When trigonal Ga₂Pt₂Te₅ (space group P3m1) is calculated with r2SCAN+rVV10, the density ρ is 8.23 g cm⁻³, the decomposition energy ΔEd (compound minus competing phases) is 39 meV/atom, the cohesive energy (E_coh) is 3.84 eV per atom and the DOS at the Fermi level is 0.35 per eV per atom.